First-principles data

rhombohedral MnCdTe2 (R3m, rhombohedral), in the ferromagnetic phase by PBEsol0 -> magnetic moment 1.25 Bohr magnetons per atom